Calculations on a tungsten-for-lanthanum substitution in cubic La₂O₃ (space group Ia3̄) (24d Wyckoff site with 6 oxygen neighbors, average site–O distance 2.45 Å) with DD-RSH-CAM (remark: a further charge may be stable) yield a most positive stable charge state of 3 e.
Calculations on a manganese-for-barium substitution in rhombohedral BaO₃Ti with r²SCAN with HSE06 band edges (remark: a further charge may be stable; this method missed its lab check) yield a most positive stable charge state of 4 e.
Calculations on an arsenic interstitial in cubic ordered ZnSe₀.₂₅S₀.₇₅ (space group P4̄3m) (chemically ordered alloy) with DD-RSH-CAM (remark: a lower state may be missing; the guest may have taken a host atom's site; this method missed its lab check) yield a most positive stable charge state of 3 e.
With DD-RSH-CAM, we obtain for a titanium-for-aluminum substitution in cubic ordered Ga₀.₈₇₅Al₀.₁₂₅As (space group F4̄3m) (chemically ordered alloy) (remark: this method missed its lab check) a most positive stable charge state of 1 e and a lower limit of the stable charge states of -1 e.